First-principles data

## GaF3(01-12) plus one GaF3 unit, reaction Ga(OCH3)2* + F* → GaF(OCH3)2(g) at the added Ga atom (originally bonded to 6 F), 2.01 nm² supercell
r2SCAN+rVV10 results
remark: not checked against measurements
desorption energy of the volatile etch product: 4.05 eV

## the reaction Ir(acac)(CO)2* → Ir(CO)2* + acac* on Ir(111) precovered with 5.0 C2H5 per nm², 1.61 nm² cell, acac: acetylacetonate
harmonic transition-state theory on RPBE//rev-vdW-DF2 results
remark: DFT didn't follow the whole path; may be too fast, as any rise to the separated fragments isn't counted; the reactant is unbound in this method, so this means little
base-10 logarithm of the forward reaction rate constant in s⁻¹ at 200 °C: -31.9
base-10 logarithm of the forward reaction rate constant in s⁻¹ at 300 °C: -24.2
base-10 logarithm of the forward reaction rate constant in s⁻¹ at 400 °C: -18.9

## elementary step SiCl3N(CH3)2(ad) → N(CH3)2(ad) + SiCl3(ad) on HfSi(210) terminated by Si atoms (axis order b < c < a)
r2SCAN+rVV10//rev-vdW-DF2 results
remark: not checked against measurements
reaction energy with each species adsorbed separately: -1.06 eV

## amorphous mixed oxide of indium, gallium and zinc in the atomic proportions 2:1:2, O atom (bonded to 2 In and 2 Zn; 3.34 Å from the defect) at interstitial H (charge +1; as a hydroxyl; nearest metals Zn at 2.4 Å, In at 2.7 Å, In at 2.7 Å, In at 2.8 Å and Zn at 2.9 Å)
DFT-r2SCAN results
remark: not checked against measurements; a learned potential made the glass; without the cell's charged background, about 0.2 eV higher per unit of positive charge; with the core hole its sign may differ
initial-state contribution to the O 1s binding energy shift from the average over O atoms in the defect-free film: -0.02 eV
initial-state oxygen 1s core-electron binding energy minus that of the same atom without the defect: -0.10 eV

## hexagonal 4H-SiC(0001) with one OH per top-layer Si, ordered monolayer of the silanetriol C12H12O3Si (O-H* + R-Si(OH)3 → O-Si(OH)2R* + H2O, R = biphenyl-4-yl), 4.88 molecules/nm², 2 per cell
rev-vdW-DF2 results
remark: this kind of calculation missed its lab check; on the hexagonally stacked one of this polytype's two terraces; such tilts were far too large; the silanes aren't cross-linked; a packing that reacted further is lower, so the layer may not last
mean θ_tilt (tail axis to surface normal): 13.5 deg

## In/Rh(111) (single adatom)
transition-state theory on PBEsol results
remark: the same calculation in r2SCAN+rVV10 missed its lab check on barriers; only a scale, as the barrier is under 3 kT
surface-diffusion hop rate per path, lowest-barrier direction, 100 °C: 1e+11 s⁻¹
surface-diffusion hop rate per path, lowest-barrier direction, 250 °C: 2.1e+11 s⁻¹
surface-diffusion hop rate per path, lowest-barrier direction, 400 °C: 3.1e+11 s⁻¹

## shorted capacitor of wurtzite Al0.67Sc0.33N (0001) on Pt(111) and under Hf-ended HfN(111), 8 cation planes thick, ordered alloy with zigzag chains of the rarer cation, fcc Pt and rock-salt HfN strained to fit the film, abrupt single-domain model
LDA on r2SCAN+rVV10 geometries results
remark: not checked against measurements; a band edge may be pinned at the Fermi level
polarisation-induced change in mean electron barrier Δφn (both interfaces, up state minus down state): -0.53 eV

## bond-breaking step N2O* → NO* + nitrogen adatom on ruthenium (0001) with a preadsorbed C2H5 density of 4.9 nm⁻², supercell area of 1.02 nm²
harmonic transition-state theory on RPBE//rev-vdW-DF2 results
remark: the layer has a lower arrangement that the search missed; the layer rearranges into a higher form than its reference, and a lower one may exist; the search may have missed a lower arrangement of the layer; the reactant is unbound in this method, so this means little
base-10 logarithm of the forward reaction rate constant in s⁻¹ at 200 °C: 11.5
base-10 logarithm of the forward reaction rate constant in s⁻¹ at 300 °C: 11.8
base-10 logarithm of the forward reaction rate constant in s⁻¹ at 400 °C: 11.9

## bare (001) surface of monoclinic HfO2, C atom (in C6H16NSi; bonded to 3 H and C; one of 4 alike) of reacted SiH3(NiPr2) (split into C6H16NSi (on Hf and O) and H (on Hf)), adsorbed at a surface density of 0.95 × 10¹⁴ per cm²
HSE06 ΔSCF on r2SCAN+rVV10 geometries results
remark: not checked against measurements; the surface is metastable, as it has a lower form; other products may be lower
C 1s core-level shift with respect to C bound to 3 H and another C in gaseous SiH3(NiPr2): -0.02 eV

## the aqueous cleavage of the Si-N bond of Si(OH)3-NHSi(NH2)3 (a cluster model of silicon nitride) by HF with H3O⁺, 3 further explicit waters, etchant at 1 mol/L, its parts already together, associative path
ωB97M-V/SMD//B3LYP-D4 results
remark: this method missed its lab check; ωB97M-V's Si-N barriers are far below those from measured etch rates
Gibbs free energy barrier at 25 °C (largest rise from the reactants or any preceding minimum): 34.8 kJ mol⁻¹
lg(k/s⁻¹) per bond from Eyring theory at 25 °C and c(preassociated etchant) = 1 mol/L: 6.7

## gas-phase protolysis Rh(EtCp)(cod) + CH3OH → Rh(CH3O)(cod) + EtCpH, EtCpH: 1-ethylcyclopentadiene, cod: 1,5-cyclooctadiene
PW6B95-D3(BJ)//ωB97X-D3(BJ) results
remark: the same calculation in ωB97M-V missed its lab check on transition metals' reaction enthalpies
ΔH_rxn at 298 K: 162.6 kJ mol⁻¹

## amorphous In-Ga-Zn oxide (In:Ga:Zn = 3:2:1), O atom (bonded to 2 In and 2 Ga at 1.94 to 2.29 Å), defect-free, quenched sample 5
LAK on r2SCAN geometries results
remark: such values missed their lab check; a learned potential made the glass
¹⁷O C_Q: -2.14 MHz

## clean Al(111), reaction OMe* → H2C=O* + H* (ligand's decomposition on a metal; following MeOH → OMe* + H), 1.10 nm² supercell
RPBE//r2SCAN+rVV10 results
remark: not checked against measurements
net energy change on reaction, ΔE: 0.96 eV

## CH3C(CH)OH adsorbed on Al/Cu-terminated η2-CuAl (001) (b < c < a axis convention)
RPBE//rev-vdW-DF2 results
remark: the same calculation in rev-vdW-DF2 missed its lab check; some starts fell apart, so it may be short-lived
ΔEf (vs. CH4(g), H2O(g), H2(g)): 3.55 eV

## amorphous SiO2 with 4.1 F/nm², etch step (*O)SiF3 + CF3(g) → *O• + SiF3(CF3)(g) (CF3• breaking the last Si-O back bond, from the Si side; once the site has reacted with 2 HF), four-coordinate silicon site, initial bond distances 1.56, 1.57 and 1.57 Å to fluorine and 1.60 Å to oxygen, 1.45 nm² cell
transition-state theory on HSE06-D3(BJ)//r2SCAN+rVV10 with a CCSD(T) cluster correction results
remark: this method missed its lab check on barriers; a lower path may exist; one patch of a glass that a learned potential made; one site of one small amorphous model; semilocal DFT tends to lower or remove radicals' barriers; the surface is metastable, as it has a lower form
log10 of the reaction rate per free site (s⁻¹) from the gas at 1 Torr and 25 °C: -59.9
log10 of the reaction rate per free site (s⁻¹) from the gas at 1 Torr and 250 °C: -34.1
log10 of the reaction rate per free site (s⁻¹) from the gas at 1 Torr and 600 °C: -20.2
log10 k_ads→TS (s⁻¹) at 25 °C, adsorbed state as reactant: -50.8

## amorphous InZnO_x (In/Zn = 1/5), In atom (with a share of the trapped electrons; neighbours O at 2.13, 2.17 and 2.35 Å; nearest metal Zn at 2.64 Å; 2.64 Å from the defect) at interstitial H (charge -1; as a hydroxyl; nearest metals Zn at 2.2 Å, Zn at 2.3 Å, Zn at 2.4 Å, Zn at 2.4 Å and Zn at 2.5 Å)
LAK ΔSCF on r2SCAN geometries results
remark: not checked against measurements; a learned potential made the glass; metals trap two of the electrons, and in HSE06 such forms are almost never as stable as charge +1; includes a lasting rearrangement of the glass; without the cell's charged background, about 0.2 eV higher per unit of positive charge
In 3d core-level shift (CLS) from the mean In binding energy in the pristine film: 0.06 eV